First-principles data

We ran SevenNet-l3i5 (machine-learned potential) on anti-Ruddlesden-Popper Sr4Sb2O in I4/mmm (on the lattice of Sr4Bi2O) and found that its lowest optical phonon at the zone centre (negative if imaginary) is -92.84 cm⁻¹.
When a 2D sheet of PtAsF (ΔL/L0 = +3% along the in-plane direction orthogonal to a shortest lattice vector, other dimensions clamped) is calculated with DFT-LDA, the lowest optical phonon at the zone centre (negative if imaginary) is 182.7 cm⁻¹.
We ran GGA-PBEsol on ordered Hg0.5Zn0.5S in No. 186 and found that its lowest optical phonon at the zone centre (negative if imaginary) is 25.67 cm⁻¹.
When TiO2 in No. 154 ((0001) in-plane biaxial strain of +0.8%) is calculated with GFN1-xTB (tight binding), the lowest optical phonon at the zone centre (negative if imaginary) is 43.82 cm⁻¹.
When 3C-SiC in No. 216 (-1.5% uniaxial deformation along [001], cell otherwise fixed) is calculated with non-SCC DFTB (tight binding), the lowest optical phonon at the zone centre (negative if imaginary) is 802.5 cm⁻¹.
We ran MACE-MPA-0 (machine-learned potential) on AlGaCr4B4 in No. 65 and found that its lowest optical phonon at the zone centre (negative if imaginary) is 141.1 cm⁻¹.
When LiAgAu2Br8 in P-1 is calculated with SevenNet-0+D3(BJ) (machine-learned potential), the lowest optical phonon at the zone centre (negative if imaginary) is 14.19 cm⁻¹.
We ran PET-MAD-S 1.6 (machine-learned potential) on AgRbI2 in No. 164 and found that its lowest optical phonon at the zone centre (negative if imaginary) is 49.21 cm⁻¹.
We ran SevenNet-l3i5 (machine-learned potential) on SbRuFe2O6 in No. 146 and found that its lowest optical phonon at the zone centre (negative if imaginary) is 130.8 cm⁻¹.
When zircon-type ScPO4 in I41/amd (+1% biaxial strain in the (001) plane) is calculated with GGA-PBE, the lowest optical phonon at the zone centre (negative if imaginary) is 132.2 cm⁻¹, the mean electronic relative permittivity is 3.778, the long-wavelength refractive index (mean over directions) is 1.944 and the birefringence (extraordinary less ordinary index) is 0.167.
We ran SevenNet-l3i5 (machine-learned potential) on ordered Ge0.5Si0.5O2 in No. 65 (fixed TiSiO4 cell) and found that its lowest optical phonon at the zone centre (negative if imaginary) is 208.4 cm⁻¹.
When Ti2Zr2Si3Ge in No. 6 is calculated with MACE-MPA-0 (machine-learned potential), the lowest optical phonon at the zone centre (negative if imaginary) is 118.0 cm⁻¹.
When scheelite HfGeO4 (+0.75% strain applied along the [110] axis) is calculated with SevenNet-0 (machine-learned potential), the lowest optical phonon at the zone centre (negative if imaginary) is 121.8 cm⁻¹.
When CdZnSe2 in P3m1 is calculated with PBE+D3(BJ), the lowest optical phonon at the zone centre (negative if imaginary) is 35.37 cm⁻¹.
We ran PET-OMat-S (machine-learned potential) on ordered Ge0.75Si0.25 in No. 115 (+2% uniaxial deformation along [001], cell otherwise fixed) and found that its lowest optical phonon at the zone centre (negative if imaginary) is 89.76 cm⁻¹.
We ran revPBE+D3(BJ) on InS in No. 12 ((001) in-plane biaxial strain of +0.5%) and found that its lowest optical phonon at the zone centre (negative if imaginary) is 46.74 cm⁻¹.